With transition-state theory on optB88-vdW//r²SCAN+rVV10, we obtain for MoCl5 adsorbed on a full inhibitor layer of bis(dimethylamino)dimethylsilane (bound by SiMe2(NMe2)2 → SiC6H17N2* + ½ H2; 2.0 per nm²) on Mo(110) (clean surface) (at a gas pressure of 10 Pa, in a 1.54 nm² simulation cell) (remark: not checked against measurements; the adsorbed precursor is ionized, so this holds only at about one per cell; with estimated vibrations) a log10 θeq of the intact molecule at 400 °C, neglecting reactions of 0.0.

Calculations on the formation of Al(CH₃CH(CH₂)CH₃)* and Me-amd* from the adsorbed Al(CH₃CH(CH₂)CH₃)(Me-amd) complex on aluminum/iridium-terminated IrAl(110) (Me-amd: N,N'-dimethylacetamidinate) with harmonic transition-state theory on r²SCAN+rVV10//rev-vdW-DF2 (remark: the same calculation in rev-vdW-DF2 missed its lab check on barriers) yield a log10 of the rate constant of the forward reaction in s⁻¹ at 200 °C of 4.2, a log10 of the rate constant of the forward reaction in s⁻¹ at 300 °C of 5.6, a log10 of the rate constant of the forward reaction in s⁻¹ at 400 °C of 6.7 and a log10 kb (s⁻¹ per site, unit coverages) at 300 °C of 6.2.

Calculations on gaseous YBr2 with PBE0-D3(BJ) yield a r(Y-Br) between the central atom and the ligand of 2.569 Å, an IAO charge on the central Y of 0.79 e and a net atomic charge of the central yttrium atom by Bader partitioning of 1.44 e.

With r2SCAN, we obtain for Re_Si in quartz (SiO₂) [P3₂21, #154] (N↑ − N↓ equivalent to 1 μB at q = +2 and 2 μB at q = +1) (remark: such values missed their lab check) an emission FWHM at 0 K for electron capture in charge state +2 of 0.62 eV.

Calculations on the dissociative (e,2e) reaction of gas-phase MnO₂ leading to neutral MnO and the O⁺ ion with ωB97M-V//ωB97X-D3(BJ) (remark: not checked against measurements) yield a reaction threshold energy from thermochemistry at 0 K of 17.65 eV.

Calculations on gaseous WOCl4(AsH3)⁺ (doublet, in loosely held pieces, cation of: (arsine)tetrachlorooxotungsten) with ωB97X-D3(BJ) (remark: DFT may falsely share the charge between the ion's pieces) yield a ZPE of 0.911 eV.

Calculations on Pd(110) + 9.3 Cl/nm² (adsorbed on the bare surface) (0.86 nm² surface cell) with r²SCAN+rVV10 (remark: a rebuilt layer, which a real surface needn't reach; its electronic state is in doubt; r2SCAN+rVV10's magnetism here may be an artefact; this method missed its lab check on level shifts) yield a work function (WF) of 6.15 eV and a Δφ vs. the unmodified surface of 1.40 eV.

With RPBE on rescaled rev-vdW-DF2 geometries, we obtain for P in place of one Al atom in the top plane of the Al/Ru-terminated RuAl(110) surface (remark: the same calculation in rev-vdW-DF2 missed its lab check on pure metals) a ΔE_sub (P from PH₃(g) − 3/2 H₂(g), Al to Al(s)) of -0.57 eV and an E_seg (vs. equivalent site 4.2 Å deep, negative when this site is preferred) of -0.63 eV.

Calculations on Cᵢ in OsAl [Pm3̄m, #221] with r²SCAN + defect scattering theory (remark: not checked against measurements; spin-orbit coupling would change it) yield a specific residual resistivity (dilute limit) of 3.72 μΩ cm per at.%.

Calculations on three-coordinated Si defect (2 × Si, 1 × O neighbors) near the interface of Si(001) with Al₂O₃ (0.6 Å into the Si from interface 2, the lower (001) face of Si against Al2O3, total charge 0, reaction: Si• + H2 → Si-H + H) with RPBE (remark: one path at one site in one model; the released atom ends up bonded, not free; the same calculation in HSE06 missed its lab check) yield an energy of the reaction-path starting point relative to the neutral dangling bond and H₂ at infinite separation of 0.42 eV, an energy of the transition state with respect to the neutral dangling bond plus free H₂ of 1.22 eV and a reaction energy ΔEr with non-interacting reactants and non-interacting products of 1.30 eV.

With PBEsol + a wind-force scattering model, we obtain for the migration of a lattice Si atom into a neighboring V_Si site in IrSi [Pnma, #62] (hop length 3.62 Å, hop vector (-0.5, 0, 0.37) in units of the lattice vectors a, b, c) (remark: the same calculation in r2SCAN missed its lab check; the crystal distorts easily, so it may depend on the cell; may depend on the cell's size; its sign is often wrong in transition metals) a K (= Z*w·ρ, j ∥ jump direction, negative along the electron flow) of 177 μΩ·cm.

With rev-vdW-DF2, we obtain for cyclo[CCHCH₂CHCHCHCH₂CH]_ad + O_ad → cyclo[CCCH₂CHCHCHCH₂CH]_ad + OH_ad on the (111) surface of Rh a length of the breaking C-H bond in the transition state of 1.42 Å, a H–O distance in the transition state, forming bond of 1.21 Å, a magnitude of the TS imaginary frequency with the slab atoms held fixed of 1460 1/cm, a net Bader charge of the adsorbate at the transition state of -0.92 e and a zero-point energy contribution to the forward activation barrier of -0.15 eV.

Calculations on interstitial Mg in InAl7N8 [Cm] (an ordered alloy, with the pure elements as reservoirs) with rev-vdW-DF2 with HSE06 band edges (remark: a lower state may be missing; not checked against measurements) yield a defect formation energy with EF halfway between the VBM and CBM of 2.75 eV and a stable charge state q at midgap EF of 2 e.

Calculations on a 5-layer stack of WSe2 in AbA BcB CbC BcB CaC stacking (sites lettered from the bottom, anions in capitals) with optB86b-vdW (remark: not checked against measurements) yield an electrostatic potential offset of layer 2 relative to layer 1 (averaged over each layer's atoms, layers labelled from the bottom) of -40.3 mV, an electrostatic potential offset of layer 3 relative to layer 2 (averaged over each layer's atoms, layers labelled from the bottom) of -1.0 mV, an electrostatic potential offset of layer 4 relative to layer 3 (averaged over each layer's atoms, layers labelled from the bottom) of -0.7 mV and an electrostatic potential offset of layer 5 relative to layer 4 (averaged over each layer's atoms, layers labelled from the bottom) of -57.6 mV.

With PBE0-D3(BJ)//ωB97X-D3(BJ), we obtain for the gas-phase dissociation 2-C5F8 → CF3CFCCCF3 + F (parent molecule: octafluoro-2-pentyne) (remark: not checked against measurements) a BDE at 0 K of 4.17 eV.

With r²SCAN + Boltzmann transport with electron-phonon scattering, we obtain for MoPt2-type WPt₂ (c > b > a) (remark: this method missed its lab check) a phonon-limited electrical resistivity along a at 295 K of 9.18 μΩ·cm, a phonon-limited electrical resistivity along b at 295 K of 19.5 μΩ·cm, a c-axis phonon-limited resistivity at 295 K of 36.6 μΩ·cm, a phonon-limited electrical resistivity at 295 K from the direction-averaged conductivity of 16.0 μΩ·cm and a phonon-limited electron mean free path at 295 K, calculated as ρλ divided by the phonon-limited resistivity of 5.50 nm.

With scalar-relativistic ωB97M-V, we obtain for an isolated pair of neutral Pd and Cd atoms (lowest electronic state found, head-on collision, by centre-of-mass energy) (remark: not checked against measurements) a r_min(E = 1 eV) of 2.070 Å, a r_min(E = 3 eV) of 1.937 Å, a r_min(E = 10 eV) of 1.726 Å, a r_min(E = 30 eV) of 1.493 Å, a r_min(E = 100 eV) of 1.211 Å and a r_min(E = 300 eV) of 0.951 Å.

Calculations on gaseous AsO (name: arsenic monoxide) with ωB97M-V//ωB97X-D3(BJ) yield an As 4p character of the orbital vacated on vertical ionization of 74 %, an O 2p character of the orbital vacated on vertical ionization of 24 % and an RMS radius of the vertically ionized orbital of 1.6 Å.

Calculations on a Zn atom (bonded to 4 O at 1.91 to 2.14 Å) in amorphous oxide with a metal composition of In:Ga:Zn = 1:2:1 (defect-free quenched configuration #4) with LAK on r²SCAN geometries (remark: such values missed their lab check; a learned potential made the glass; the sign means little, as η is near 1) yield a ⁶⁷Zn quadrupole coupling C_Q (eQV_zz/h) of -23.3 MHz.

Calculations on Cd substituting for Al at the Σ5 (210)[001] symmetric tilt grain boundary in fcc Al (one Cd atom per 0.18 nm² of boundary, pulled along its normal at 0 K with the lateral lattice held, 32-site bicrystal 4.0 Å across at its narrowest with boundaries 15 Å apart, strain counted from the clean bicrystal's length, tension positive) with r2SCAN yield a normal stress under 0% tensile strain of -3.1 GPa, a normal stress under 3% tensile strain of 0.8 GPa, a normal stress under 6% tensile strain of 3.8 GPa, a normal stress under 9% tensile strain of 6.0 GPa, a normal stress under 12% tensile strain of 7.5 GPa and a normal stress under 13.5% tensile strain of 8.0 GPa.

Calculations on interstitial hydrogen in amorphous indium gallium zinc oxide (In:Ga:Zn = 1:3:2) (-1 charge, hydroxyl H on an O linked to Zn at 1.99, 2.01 Å, next O at 2.18 Å from H) with r2SCAN (remark: a learned potential made the glass; this method's wavenumbers just missed their lab check) yield a calculated harmonic O-H stretch frequency of 3687 1/cm, an O-H bond length of 0.969 Å and a net atomic charge of H from Bader analysis of 0.57 e.

With DD-RSH-CAM, we obtain for Nᵢ in monoclinic ZrO₂ (remark: a lower state may be missing; this method missed its lab check) a triple donor level (2+/3+) above Ev of 1.83 eV, a triple donor level (2+/3+) below Ec of 4.46 eV, a double donor level (+/2+) above Ev of 2.97 eV and a double donor level (+/2+) below Ec of 3.32 eV.

Calculations on a vacancy of N in Si2N2O [Cmc21] (charge -1) with r2SCAN (remark: such values missed their lab check) yield an initial-state O 1s core-level binding energy shift relative to the pristine crystal for an atom 2.5 Å from the defect center of -0.90 eV, a N 1s EB(defective) − EB(pristine), initial state only, single atom, 3rd highest value of 3 kinds of site at 2.7 Å from the defect centre of -0.89 eV, an initial-state ΔEB(N 1s) w.r.t. perfect crystal (one atom at r = 2.7 Å from defect center, 2nd highest value of 3 site types at this r) of -0.66 eV, an initial-state N 1s core-level binding-energy shift relative to the perfect crystal (single atom 2.7 Å from the defect center, highest value among 3 inequivalent sites at that distance) of -0.56 eV, an initial-state O 1s core-level binding energy shift relative to the pristine crystal for an atom 2.7 Å from the defect center of -0.69 eV and an initial-state N 1s core-level binding energy shift relative to the pristine crystal for an atom 2.8 Å from the defect center of -1.22 eV.

Calculations on a nearest-neighbor Va_N–Hf_Si pair in β-Si₃N₄ (charge +1, on the N site with 3 Si at 1.73 Å, atom: Hf with 4 N at 1.98 to 2.67 Å, part of the defect) with PBEsol ΔSCF on r²SCAN geometries (remark: such values missed their lab check, which had only other elements; the frozen core may make Hf's shifts 10 to 20% too large) yield a Hf 4f core-level binding energy shift relative to substitutional Hf on the Si site in charge state 0 of 1.04 eV.